Q: What does r2SCAN+rVV10 with HSE06 band edges give for substitutional Ag on the Hg site in HgTe in P3$_{2}$21, no. 154 (in the growth environment that most promotes this defect)?
A: The formation energy with Fermi level at valence band top (charge 0) is 0.51 eV and the formation energy with Fermi level at valence band top (charge -1) is 0.52 eV.

Q: What does r2SCAN with HSE06 band edges give for S vacancy in Cu2Ga2Se3S in C2?
A: The unpaired electrons (charge 0) is 0.00, the unpaired electrons (charge -1) is 1 and the unpaired electrons (charge -2) is 0.00.

Q: What does r2SCAN with HSE06 band edges give for substitutional Si on the Al site in ScAlCO in P6$_{3}$mc, no. 186 (in the growth environment that most promotes this defect)?
A: The formation energy with Fermi level at valence band top (charge +1) is -0.95 eV and the formation energy with Fermi level at valence band top (charge 0) is 1.20 eV.

Task: estimate the r2SCAN with HSE06 band edges result for substitutional P on the Si site in BaSiF$_{6}$ in R$\bar{3}$m, no. 166 (in the growth environment that most promotes this defect).
Answer: formation energy with Fermi level in mid gap 0.15 eV

Q: What does r²SCAN give for the (40-1) surface of Cu2ZrTe2S in C2/m (ending in Te over half a plane of Cu and Te)?
A: The surface energy is 0.24 J/m².

Q: What does HSE give for substitutional C on the N site in beta-Si$_{3}$N$_{4}$ (crystallographic site 2c: x/a = 1/3, y/b = 2/3, z/c = 0.25)?
A: The emission width at 300 K (electron capture at charge 0) is 0.71 eV.

Task: estimate the HSE result for the (10$\bar{1}$) surface plane of BaSnSiSe$_{4}$ in P2$_{1}$/m, no. 11 (Sn termination above Se, from the bulk band edges).
Answer: ionization energy 5.15 eV

Q: What does r2SCAN with HSE06 band edges give for substitutional Ti on the Al site in wurtzite AlN?
A: The emission width at 300 K (hole capture at charge 0) is 0.64 eV.

Task: estimate the r²SCAN result for the (010) surface plane of Zn$_{3}$Se$_{2}$S in Cc, no. 9 (Zn$_{2}$SeS termination above Zn$_{2}$Se$_{2}$, from the bulk band edges).
Answer: ionization energy 5.96 eV

Q: What does r2SCAN+rVV10 with HSE06 band edges give for Ti vacancy in Hf2TiS6 in C2/m (in the growth that favours it most)?
A: The formation energy with Fermi level at valence band top (charge +2) is 1.77 eV, the formation energy with Fermi level at valence band top (charge +1) is 2.40 eV, the formation energy with Fermi level at valence band top (charge 0) is 2.48 eV and the formation energy with Fermi level at valence band top (charge -1) is 3.53 eV.

Task: estimate the r²SCAN result for the (10-10) surface of GdPdZn in P-62m (ending in half a plane of Zn over Pd).
Answer: work function 3.72 eV

Task: estimate the HSE result for the (101) surface plane of Cu$_{2}$BeSiSe$_{4}$ in I$\bar{4}$2m, no. 121 (half a layer of Be termination above Se, from the bulk band edges).
Answer: electron affinity 4.16 eV